DFT results

[HSE06] rock-salt MgO, Sn_Mg defect, charge +1, spin 1/2, about Oh symmetry, nucleus: Mg with 6 O at 2.09 to 2.11 Å, 5.96 Å from the atom with the most spin, mean of 12 alike (remark: this charge is never the stable one; the isotropic part lacks core polarization): principal value of A(²⁵Mg) with the lowest magnitude = -0.56 MHz, ²⁵Mg principal hyperfine coupling constant of intermediate magnitude = -0.57 MHz, largest-magnitude principal value of the ²⁵Mg hyperfine tensor = -0.63 MHz